We ran PET-OMat-S (machine-learned potential) on TiV2CrN4 (space group R3m) and found that its formation energy is -1.07 eV per atom.
When CsAgF3 (space group I4/mcm) is calculated with LDA (remark: doubtful: it includes the strain energy of another functional's geometry), the formation energy is -2.08 eV per atom.
We ran r²SCAN on SbGaBr6 (space group R-3) and found that its formation energy is -0.82 eV per atom.
We ran r²SCAN on Co5Ni3Pt2 (space group Amm2) (remark: doubtful: it includes the strain energy of another functional's geometry) and found that its formation energy is -0.03 eV per atom.
We ran AM05 on BiSbSeTe2 (space group C2) (remark: doubtful: it includes the strain energy of another functional's geometry) and found that its formation energy is -0.11 eV per atom.
When SrAg5 (space group F-43m) is calculated with r²SCAN, the formation energy is -0.14 eV per atom.
We ran SOGGA11 on FeCo4Ga3 (space group P4/mmm) and found that its formation energy is -0.20 eV per atom.
We ran r²SCAN on MgSr2PdO5 (space group Immm) and found that its formation energy is -1.84 eV per atom.